Task: estimate the r²SCAN result for an O atom (bonded to 3 In and 1 Zn; 3.58 Å from the defect) at an O vacancy (charge +2; the missing O was bonded to 4 In; nearest metals In at 2.0 Å, In at 2.3 Å, In at 2.3 Å, In at 2.4 Å and Ga at 3.8 Å) in amorphous In-Ga-Zn-O (In:Ga:Zn = 2:3:1) (remark: not checked against measurements; a learned potential made the glass; includes a lasting rearrangement of the glass; without the cell's charged background, about 0.2 eV higher per unit of positive charge; with the core hole its sign may differ).
Answer: O 1s binding energy shift without final-state effects, relative to the O average in the defect-free film -0.03 eV and initial-state O 1s core-level shift (CLS) from the same atom's binding energy in the pristine structure -0.10 eV

Q: What does r2SCAN ΔSCF on r2SCAN+rVV10 geometries give for a Mo atom (bonded to 2 O and 2 Cl, and to O of the surface) of intact adsorbed MoO2Cl2 on aminated monoclinic HfO2(001), with 3.8 bridging NH2 and 3.8 bridging OH per nm² (coverage 0.95 per nm²) (remark: its lab check passed, but had no case like this; the surface is metastable, as it has a lower form; its calibration, in a metal, may not carry over; less sure, as electrons probably drifted into a level that the hole pulls down; functionals disagree widely; less sure for a transition metal in a compound)?
A: The binding energy Eb of the molybdenum 3d5/2 level with respect to the vacuum level of the surface without adsorbates (calibrated to one measured line) is 236.88 eV.

Task: estimate the RPBE at r2SCAN's lattice result for V_O–B_Mg in MgO in Fm-3m (charge +1, Cs symmetry, local vibrational mode: the 2nd highest of 2) (remark: its lab check passed, but had no case like this).
Answer: ω_harm 914 1/cm

Task: estimate the binary-encounter-Bethe (BEB) theory on G0W0 levels//ωB97X-D3(BJ) result for gaseous Ir(OAc)2 (name: bis(acetato)iridium) (remark: not checked against measurements).
Answer: Maxwell-averaged electron ionisation rate coefficient ⟨σv⟩ at Te = 2 eV 8.2e-16 m³/s, Maxwell-averaged electron ionisation rate coefficient ⟨σv⟩ at Te = 3 eV 5.5e-15 m³/s, Maxwell-averaged electron ionisation rate coefficient ⟨σv⟩ at Te = 5 eV 3.1e-14 m³/s and Maxwell-averaged electron ionisation rate coefficient ⟨σv⟩ at Te = 10 eV 1.6e-13 m³/s

Task: estimate the r2SCAN+rVV10 result for the reaction O-H* + Zr(NMe2)4 → O-Zr(NMe2)3* + HNMe2 (first ligand exchange) on OH-terminated β-Ga2O3(010) with 5.8 terminal OH/nm² plus 5.8 bridging OH/nm² (1.37 nm² cell) (remark: a surface atom is also pulled from its site; other bonds change too).
Answer: ZPE(separated products) − ZPE(separated reactants) 0.02 eV

Task: estimate the GGA-PBEsol result for the band of the bend of OH bonded to Si (7 modes per cell) at the reacting site before the step O-H* + Hf(NMe2)4 → O-Hf(NMe2)3* + HNMe2 on 4H-SiC(0001):OH (1 OH per top Si) (1.0 nm² cell) (remark: an idealized termination).
Answer: intensity-weighted band center in the harmonic approximation 1032 1/cm

Task: estimate the r2SCAN+rVV10 result for the reaction Y-O + HBr → Y-Br + H-O of one molecule with one Y-O bond in a-Y2O3 (at one 2.28 Å bond picked for a low transition state and for a low product, with the attacked Y bonded to 5 O, and the leaving O to 4 Y at angles of 92°, 92° and 132° to the bond) (remark: this method missed its lab check on reaction energies; a learned potential made the glass; other bonds change too; the search is unsure in glasses with a metal; the molecule falls apart with no barrier; the attacked bond doesn't fully break; includes a lasting rearrangement of the glass).
Answer: ΔE_rxn (vs. free molecule + empty glass, negative = favourable) -1.66 eV

Q: What does optB88-vdW on rev-vdW-DF2 geometries give for an ordered monolayer of the carboxylic acid C5H10O2 (R-COOH → RCOO* + H*, R = butyl, H* on a surface anion) on clean AlN(10-10) (remark: not checked against measurements; a small difference, which magnifies errors)?
A: The ΔE per added molecule (2.59 → 3.24 molecules/nm², ΔE < 0 favorable) is -5.1 eV and the ΔE per added molecule (3.24 → 4.32 molecules/nm², ΔE < 0 favorable) is -2.8 eV.

Task: estimate the r2SCAN+rVV10 + harmonic transition-state theory on rescaled r2SCAN geometries and vibrations result for F migration by the interstitial mechanism in NbC in Fm-3m (at rest F takes a site of C and pushes that atom out, under 1 bar each of HF and H2, as if the solution stayed dilute and no compound formed) (remark: not checked against measurements; the defect's cell may have distorted, which slightly raises its energy; one saddle of the network is mostly a move of host atoms, with an assumed prefactor).
Answer: log₁₀[Φ/(atoms m⁻¹ s⁻¹)] at 100 °C -64.9, log₁₀[Φ/(atoms m⁻¹ s⁻¹)] at 400 °C -28.2 and log₁₀[Φ/(atoms m⁻¹ s⁻¹)] at 800 °C -11.1

Task: estimate the LDA result for scandium and hydrogen co-doped monoclinic HfO2 (P21/c) with cation-site and anion-site dopant fractions of 6.25% and 3.12% respectively (stress-free, one quasi-random Hf30Sc2O62H2 cell) (remark: not checked against measurements).
Answer: smallest pseudocubic lattice constant 5.054 Å, length of the middle pseudocubic axis 5.126 Å and longest pseudocubic lattice parameter 5.219 Å

Task: estimate the r²SCAN result for Co on Rh's site at the antiphase boundary on (110) in RhAl in Pm-3m (with a shift of 1/2[1-11], after sliding sideways from the ideal structure).
Answer: Q_Bader(Co), site nearest the fault plane -1.29 e, d_min(Co–X) at the site nearest the fault plane, X = any neighboring atom 2.509 Å, cobalt Bader net charge away from the fault (bulk-like site) -1.30 e, distance between Co and its closest neighboring atom, far from the fault 2.535 Å and relaxation volume far from the fault -2.6 Å3

Task: estimate the HSE06 on r2SCAN geometries result for BP (F-43m) with Si on 3.12% of the P sites (1.3×10²¹ cm⁻³) (periodic array of neutral dopants, at the undoped r2SCAN lattice, no spin-orbit coupling) (remark: this method missed its lab check).
Answer: computed ΔEg on doping (host-like band edges) -0.132 eV

Task: estimate the r2SCAN+rVV10 result for a Na monomer on Al(111).
Answer: shortest adatom–Al bond length at the saddle point of the hop with the lowest activation energy 3.05 Å, elevation above the unadsorbed surface's outermost atom at the activated state of the easiest hop 2.67 Å and absolute value of the Hirshfeld-projected spin moment on the adatom, easiest-hop TS 0.00 μ_B

Q: What does ωB97X-D3(BJ) give for an intermediate of the gas-phase ligand exchange VOCl3 + AlH(CH3)2 → VH(O)Cl2 + Al(CH3)2Cl (singlet, with both the old and the new bonds, off the path)?
A: The r(V–Cl) of the scissile bond is 2.39 Å, the V-Cl Mayer bond order (bond broken by the reaction) is 0.63, the r(Al–H) of the scissile bond is 1.75 Å, the Al-H Mayer bond order (bond broken by the reaction) is 0.32, the V–H separation for the bond created by the reaction is 1.69 Å and the Mayer bond index of the V-H bond that the reaction creates is 0.62.

Task: estimate the TASK result for near-interface V_Ga, fully strained (pseudomorphic) In0.5Ga0.5As on InP(001) (8.1 Å into the In0.5Ga0.5As from interface 1, at a site bonded to 4 As) (remark: one site in one model; the defect moves or rebonds away from this site; not converged with the cell's size; a broken-symmetry spin state; the same calculation in HSE06 missed its lab check).
Answer: effective correlation energy U_eff at charge state 0 -0.61 eV

Task: estimate the BEEF-vdW on rev-vdW-DF2 geometries result for an ordered monolayer of the thiol C11H22S (R-SH → RS* + ½ H2, R = undec-10-enyl) on bare NiAl(110) (4.33 molecules per nm², 1 per cell) (remark: this kind of calculation missed its lab check; such changes were mostly too negative).
Answer: work-function modification Δϕ due to the coating -0.88 eV

Task: estimate the HSE06 ΔSCF on r2SCAN+rVV10 geometries result for a C atom (bonded to H and 2 C) of intact adsorbed acetylacetone (enol) on fluorinated anatase TiO2 (101), terminal F density 5.2 nm⁻², bridging F density 5.2 nm⁻² (coverage 0.86 per nm²) (remark: its lab check passed, but had no case like this; a bond of the surface opens).
Answer: binding energy Eb of the carbon 1s level with respect to the vacuum level of the surface without adsorbates (calibrated to one measured line) 291.47 eV

Task: estimate the optB88-vdW//rev-vdW-DF2 result for the reaction Ru(chd)(CO)3* → Ru(chd)(CO)2* + CO* on Ru(10-15) precovered with 11.8 H per nm² (1.69 nm² cell, chd: 1,3-cyclohexadiene) (remark: the same calculation in rev-vdW-DF2 missed its lab check on clean surfaces' barriers; an adsorbed state may be short-lived; no saddle, as the path falls straight to the products; the top lies below the separated reactants or products).
Answer: peak energy of the proposed reaction pathway with respect to the adsorbed reactant -0.11 eV

Task: estimate the GGA-PBEsol result for the band of the Mo-N stretch of N bonded to C and Mo (mixed with the C-N stretch of N bonded to C and Mo; bend of NH bonded to Mo and Si; one mode per cell) at the reacting site after the step N-H* + Mo(NtBu)2(NMe2)2 → N-Mo(NtBu)2(NMe2)* + HNMe2 on β-Si3N4(0001) with 6.0 NH2 and 6.0 NH per nm² (1.5 nm² cell) (remark: the product may have lower forms).
Answer: mean bond length ⟨r⟩ of the stretching bonds 1.772 Å

Q: What does GGA-PBEsol give for the band of the O-H stretch of hydrogen-bonded OH bonded to In and Zn (mixed with the O-H stretch of hydrogen-bonded OH bonded to two Zn; one mode per cell) at the reacting site before the step O-H* + O-SiH2(NEt2)* → (O)2SiH2* + HNEt2 (earlier: SiH2(NEt2)2 binds at O-H and loses NEt2 as HNEt2) on amorphous InGaZnO4 with 6.9 OH per nm² (1.2 nm² cell) (remark: one small patch, and a learned potential made the glass)?
A: The mean bond length ⟨r⟩ of the stretching bonds is 0.987 Å.

Q: What does HISS give for an O vacancy next to 2 substitutional N on 2 neighboring O sites, near the interface of amorphous Al2O3 on amorphous InGaZnO4 (0.2 Å into the amorphous InGaZnO4 from interface 1) (remark: one site in one model; shallow levels aren't counted; involves a charge at which two N have bonded as N2 or its anion; the defect moves or rebonds away from this site; includes a wider rearrangement of the stack; its depth differs with its charge)?
A: The stable charge state at the VBM of amorphous InGaZnO4 is 6 e.

Q: What does PBEsol on HSE06 geometries give for Co on Al's site in α-Al2O3 in R-3c (charge +1, spin 1/2, about C3 symmetry, nucleus: Co with 6 O at 1.86 to 1.90 Å, part of the defect and with the most spin) (remark: transition-metal guests' couplings missed their lab check; the orbital term is left out, and may be large)?
A: The A_iso(⁵⁹Co) is -105 MHz and the ⁵⁹Co anisotropic HFCC T (A∥ = a_iso + 2T) is 139 MHz.

Task: estimate the PBEsol on r2SCAN geometries result for Rh_Zr in ZrSi2 in Cmcm (rich limits set by the pure elements or spontaneous vacancies, ignoring other compounds) (remark: not checked against measurements).
Answer: defect formation energy of dissolved Rh, Zr-rich chemical potentials, bulk Rh reference 2.23 eV and defect formation energy of dissolved Rh, Si-rich chemical potentials, bulk Rh reference -0.05 eV

Task: estimate the r2SCAN on r2SCAN+rVV10 geometries result for a C atom (in C4H10Al; bonded to 3 H and C; one of 2 alike) of the adsorbed product of the step AlEt3 → AlEt2* + Et* on bare TiN(100) (coverage 0.86 per nm²) (remark: the product may have lower forms; the hole is probably overscreened in this small cell).
Answer: final-state Bader charge of C, including the core-hole charge -1.11 e and gain in QTAIM electron population of the adsorbate due to the core hole (exaggerates the charge transfer) 0.67